the reaction H2O* → OH* + H* on Mo(321) precovered with 2.7 CH2CHCH2 per nm², 1.11 nm² cell by r²SCAN+rVV10//rev-vdW-DF2 (remark: not checked against measurements; the layer rearranges into a higher form than its reference, and a lower one may exist) -> reaction energy (each species adsorbed separately) -1.96 eV
freestanding (101)-oriented tetragonal Hf0.5Zr0.5O2 (P42/nmc) thin film with a thickness of 6 cation layers, indices on the 3.6×3.6×5.2 Å cell, Hf/Zr in alternate planes, no passivation, 1 Mg_Hf and 1 V_O per 45 Å² supercell, dopants in the top cation layer by PBEsol on r²SCAN+rVV10 geometries (remark: not checked against measurements; the doped film is only metastable) -> solution energy (taking up rock-salt MgO and giving off monoclinic HfO2) 0.013 eV per Mg, change on doping in the vacuum-level step (face near the dopants minus far face) -0.22 eV
reconstructed SrO-terminated tetragonal SrTiO3(001) after hydroxylation, with bridging OH on two Sr and lattice OH, in which 6.6 OH per nm² have been replaced by F, reaction OH(surface) + 1/2 F2(g) → F(surface) + 1/2 O2(g) + 1/2 H2(g), A = 1.21 nm² per surface cell by RPBE//r²SCAN+rVV10 (remark: not checked against measurements) -> mean reaction energy (from zero up to this coverage) -1.08 eV
freestanding (111) film of cubic-phase CeO2 (fluorite, space group Fm-3m) with a thickness of 6 cation layers, 1×2 cell, bare, 2 La_Ce + 1 V_O per 102 Å² cell, dopants in the second cation layer by r²SCAN on r²SCAN+rVV10 geometries (remark: not checked against measurements) -> solution energy (taking up hexagonal La2O3 and giving off fluorite CeO2) 0.031 eV per La, change on doping in the vacuum-level step (face near the dopants minus far face) -0.43 eV
OsAl [Pm-3m], Na(Os) defect by PBEsol on r²SCAN geometries (remark: not checked against measurements) -> solution energy (against bulk Na and bulk Os) 2.28 eV
GaN, Cd(Ga)–Sn(Ga), defect charge of 0 by r²SCAN -> Bader charge of N (one atom 1.3 Å from the defect's centre) -1.58 e, Bader charge of N (one atom 2.2 Å from the defect's centre) -1.59 e, Bader charge of N (mean over 2 atoms 2.7 Å from the defect's centre) -1.58 e, Bader charge of N (mean over 2 atoms 3.2 Å from the defect's centre) -1.60 e, Bader charge of Ga (one atom 3.6 Å from the defect's centre) 1.62 e, Bader charge of N (one atom 3.6 Å from the defect's centre) -1.59 e
ordered Hf0.5Zr0.5O2 [Pc], Pt(Hf) defect, polar orthorhombic phase, Hf and Zr in alternate (001) planes, charge -3, spin 1/2, about C1 symmetry, nucleus: Pt with 3 O at 2.00 to 2.26 Å, 1 Zr at 2.77 Å and 1 Hf at 2.94 Å, part of the defect and with the most spin by r²SCAN on HSE06 geometries (remark: transition-metal guests' couplings missed their lab check; this charge is never the stable one; the orbital term is left out, and may be large; in a test radical the isotropic part was over 25% off the all-electron value) -> axial ¹⁹⁵Pt hyperfine coupling b (A∥ = a + 2b) -186 MHz
adsorbed H2 on Rh(100) by rev-vdW-DF2 (remark: some starts fell apart, so it may be short-lived) -> H-H bond length within the adsorbate 0.76 Å